Calculated properties

beta-Sr2SiO4 | hybrid DFT (HSE06) | net magnetic moment μ 0.0 μB/atom
Co2Ge3 (C2/c, No. 15) | DFT (r2SCAN) (remark: the magnetic order is undecided) | maximum on-site magnetic moment 0.09 μ_B | magnetisation μ0M 0.02 T | magnitude of the spin polarization at the Fermi level 40 % | magnetic energy difference ΔE = E_other − EFM (lowest-energy other order) 1 meV per magnetic atom
Bi12Sc11AlO48 (C2) | r2SCANh | calculated bandgap 2.4 eV
RbNaTiO3 (C2/c, No. 15) | derived from HSE06, and from the study of self-trapping (r2SCAN, with the carrier's self-interaction removed), with any spin-orbit correction | calculated energy gap, corrected for any spin-orbit coupling, minus the depth of the self-trapped electron state below the CBM 3.76 eV
ScPdGa (Pnma, No. 62) | DFT (PBEsol) | average volume per atom 17 Å^3/atom
L10 CoPt, neutral missing Co atom | DFT (r2SCAN) | change in net spin moment caused by a single vacancy -1.92 μ_B
Zr2FeSi2 (C2/m), (20-1) surface | DFT (r2SCAN) | r2SCAN energy change on adsorption of H2O without dissociation -0.96 eV
MoCo2B4 (Immm), elements: metals | DFT (r2SCAN) | formation energy of the most stable exchange antisite pair 2.55 eV